Simulation summary

Compound  System  Theory  Remark  U_eff = E(q+1) + E(q−1) − 2E(q) at q = 0 [eV]
interstitial hydrogen near the interface between Al2O3 and Si(001)  0.1 Å into the Si from interface 1, the upper (001) face of Si against Al2O3, bonded to 1 O at charge +1, bonded to 1 Si at charge -1  HISS  one site in one model; the same calculation in HSE06 missed its lab check  0.30